compound & space group & system & theory & remark & result \\
\hline
bare Ru(0001) & - & ordered monolayer of the thiol C11H24S (R-SH → RS* + ½ H2, R = undecyl), 4.54 molecules per nm², 2 per cell & rev-vdW-DF2 & not checked against measurements & reaction energy per molecule relative to the uncoated surface and gas-phase molecules (negative = favorable) -3.00 eV; ΔE_rxn per unit area (vs uncoated surface + gas, negative if exothermic) -13.6 eV/nm²; WF of the uncoated surface 5.34 eV \\
C-type O₃Y₂ & - & Y vacancy, charge 0, spin 1/2, on the Y site with 6 O at a mean 2.28 Å, about C2 symmetry, nucleus: O with 1 O at 1.32 Å and 2 Y at 2.57 to 2.61 Å, with the most spin, mean of 2 alike & r2SCAN on HSE06 geometries & - & net unpaired spin inside the atomic Voronoi polyhedron 0.467 electrons \\
uncovered (111) face of CoSi₂ with a terminal silicon–cobalt–silicon trilayer & - & Cl atom (in Cl3Ti; bonded to Ti) of reacted TiCl4 (split into Cl3Ti (on Co and Si) and Cl (on Co and Si)), surface coverage 0.91 nm⁻² & r2SCAN ΔSCF on r2SCAN+rVV10 geometries & not checked against measurements; other products may be lower & Cl 2p3/2 BE shift (after adding the work function of the surface without adsorbates, reference: Cl attached to Ti in TiCl₄ vapor) -3.01 eV; Cl 2p3/2 BE shift, initial-state part (adsorbate-free surface WF added, reference: Cl bonded to Ti in gas-phase TiCl₄) -0.71 eV; core-hole screening part of the Cl 2p3/2 CLS relative to Cl bonded to Ti in an isolated TiCl₄ molecule, with the pre-adsorption surface work function added to the binding energy -2.30 eV \\
GaInO₄Zn & P2/m, #10 & W atom occupying a Ga lattice site, ordered cations, spin moment of 0 μB in the +3 charge state and 1 μB in the +2 charge state & DD-r2SCAN & such barriers missed their lab check, and real ones can be far lower & Marcus activation energy for electron capture by the defect in charge state +3 0.02 eV; classical h⁺ capture barrier (CCD curve crossing, q_initial = +2) 0.59 eV; Marcus barrier for hole capture in charge state +2 0.51 eV \\